Computed values

compound, space group, system, method, remark, result, experiment
anti-CdI2-type dititanium oxide, -, "(10-10)-oriented surface, 12.9 Å film", PBEsol+U, -, electronic DOS in a window of about ±0.2 eV centered on the Fermi energy 0.985 states/eV per atom, -
tetragonal Co2ZrSi2, I4/mmm, "(100)-oriented surface, 5.6 Å film", optB86b-vdW, -, electronic DOS in a window of about ±0.2 eV centered on the Fermi energy 1.058 states/eV per atom, -
tetragonal HfZrSi2O8, I-4m2, "bismuth dopant on a hafnium site (BiHf), 1 in 4", DFT (PBE), -, cell length a 6.707 angstrom; lattice parameter c 6.051 angstrom; average distance from the impurity site to the 8 nearest atoms 2.326 angstrom; change in average atomic volume 1.909 %, -
C40 niobium disilicide, P6222, "(0001)-oriented surface, 4.4 Å film", DFT (r2SCAN), -, workfunction 4.3 eV, NbSi2 (P6222): work function 4.34 eV
trigonal InGa3Te4, P3m1, -, PBE+D3(BJ), -, cell length a 4.133 angstrom; lattice parameter c 16.78 angstrom, -
rhombohedral CdZnTeSe, R3m, -, HSE03, -, calculated band gap Eg 1.5 eV, -
orthorhombic TaW, Cmme, "(110)-oriented surface, 5.2 Å film", DFT (r2SCAN), -, workfunction 4.1 eV, -
rhombohedral LaAlO3, R-3c, "(11-20) surface, 5.4 Å film", DFT (PBEsol), -, electron affinity 2.2 eV, -
alpha-tin, Fd-3m, "substitutional arsenic impurity (AsSn), 1 in 32", DFT (PBEsol), doubtful, energy of substitution 0.3 eV, -
rock-salt CsCl, Fm-3m, "(110) surface, 12.2 Å film", DFT (LDA), -, electron affinity 1.7 eV, -
rhombohedral Pb6SnS7, R-3m, "phosphorus dopant on a sulfur site (PS) (site 1 of 4), 4.76% P", LAK, -, calculated largest energy gap near the Fermi level 0.738 eV; calculated energy separation between the highest filled and lowest empty states 0.000 eV, -
hexagonal WMoN2, P63/mmc, "neutral molybdenum monovacancy (VMo), 32-atom cell", DFT (PBEsol), "doubtful: the average over energy may be far from the value at the Fermi level itself, and can even change the other way", electronic DOS in a window of about ±0.4 eV centered on the Fermi energy 0.362 states/eV per atom, -
rhombohedral InGa2AlO6, R3, "neutral gallium monovacancy (VGa) (site 1 of 2), 40-atom cell", AM05, -, net μ_spin per cell 3 Bohr magnetons; largest on-site spin moment 0.414 Bohr magnetons, -
rocksalt zinc oxide, -, "neutral hydrogen interstitial (H(i)), 32-atom cell", DFT (PBE), -, largest atomic shift in the host crystal 0.284 angstrom, -
skippenite (Bi2Se2Te), -, "2D form, 3 layers", DFT (PBE), -, ionisation energy 5.3 eV, -
monoclinic Li2MnO3, -, "nitrogen dopant on an oxygen site (NO) (site 2 of 2), 1 in 18", DFT (r2SCAN), -, net μ_spin per cell 1 Bohr magnetons; largest on-site spin moment 2.480 Bohr magnetons, -
InS, -, "Ge substituting for In in a sheet, 12.5% Ge", DFT (LDA), doubtful, workfunction 4.8 eV, -
orthorhombic Cd2ZnSeTe2, Imm2, "copper dopant on a zinc site (CuZn), 1 in 5", r2SCAN0, -, calculated largest energy gap near the Fermi level 1.438 eV; calculated energy separation between the highest filled and lowest empty states 0.814 eV; net μ_spin per cell 1 Bohr magnetons; largest on-site spin moment 0.095 Bohr magnetons, -
trigonal Li6Ta2NbO6, P-31m, -, SCAN, -, calculated band gap Eg 0.0 eV, -
rutile vanadium dioxide, P42/mnm, -, DFT (PBE), -, cell length a 4.588 angstrom; lattice parameter c 2.843 angstrom; ρ_calc 4.602 g/cm3; average nearest-neighbor distance ⟨dNN⟩ 1.925 angstrom; minimum interatomic distance 1.925 angstrom, "a = 4.53, c = 2.869 Å (rutile, tetragonal high-temperature phase), density 4.65 g/cm³ (tetragonal, theoretical density)"
orthorhombic TlGaTeSe, Ima2, -, WC, doubtful: the gap is so narrow that the bands may be inverted, electron effective mass m* 0.40 m₀, -
monoclinic Pd5Pt3GeSi7, Pm, -, DFT (PBEsol), -, volume 15 Å3/atom, -
As2Se3, C2/m, "neutral Se vacancy (site 1 of 3), 30-atom cell, As-rich", SevenNet-l3i5+D3(BJ) (machine-learned potential), -, E_form 1.1 eV, -
half-Heusler DyPtBi, -, "(110)-oriented surface, 4.7 Å film", SevenNet-l3i5 (machine-learned potential), -, specific surface energy 0.8 J m-2, -